| compound | symmetry | system | theory | remark | result |
|---|---|---|---|---|---|
| InK3Br4 | I4/mmm | neutral bromine vacancy (next to 1 In and 5 K), supercell size: 32 atoms | HSE06 | - | average outward displacement of the defect's nearest neighbors -0.044 Å; maximum change in position of a host atom 0.548 Å |
| Cu2LiKBr4(001) surface | I222 | 12.5 Å thin film | LDA | doubtful: it includes the strain energy of another functional's geometry | specific surface energy 0.26 J/m^2 |
| AlInZr6 | Pm-3 | neutral aluminum-on-indium antisite, supercell size: 32 atoms | PBEsol+D3(BJ) | - | near-Fermi-level density of states (DOS, window half-width ≈ 0.4 eV) 1.073 states/eV per atom |
| CsRbLa2O4 | P-6m2 | (11-20) surface, 5.6 Å film | r2SCAN+D4 | - | calculated VBM–CBM gap 1.80 eV |